{"compound": "gaseous PdCl2(tmeda)⁺", "system": "doublet, cation of: dichloro(tetramethylethylenediamine)palladium", "method": "ωB97X-D3(BJ)", "Pd-Cl distance (center to ligand) [Å]": 2.301, "Pd-N distance (center to ligand) [Å]": 2.049, "Cl-Pd-Cl angle [degrees]": 67, "smallest Cl-Pd-N angle [degrees]": 103, "largest Cl-Pd-N angle [degrees]": 170, "N-Pd-N angle [degrees]": 86}